First-principles data

- As₄MgPb₂Zn (I4̄): r2SCAN formation energy from the elements -0.20 eV per atom
- In₄NiRh₂ (I4/mmm): SevenNet-0 (machine-learned potential) formation energy from the elements -0.31 eV per atom
- CdHg₂In₃O₃Sb₃ (Cm): LDA (remark: doubtful: it includes the strain energy of another functional's geometry) formation energy from the elements -0.37 eV per atom
- CdH₆RuSr (R3m): HSE06 formation energy from the elements -0.38 eV per atom